With PBE+D3(BJ), we obtain for a sheet of NbWMoS6 [Cm] (2 layers) an avg. NN distance rNN of 2.412 angstrom, a thickness between the outermost atoms of 9.066 angstrom and an average spacing between neighboring layers of 5.900 angstrom.

With PBEsol, we obtain for the neutral Si vacancy (next to 4 Ni, 2 Pt and 2 Si) in Pt2Ni2GeSi3 [Pm, #6] (supercell of 32 atoms) a mean radial shift ⟨Δr⟩ of the defect's first neighbours (negative if inward) of 0.032 angstrom and a largest host-atom relaxation distance of 0.131 angstrom.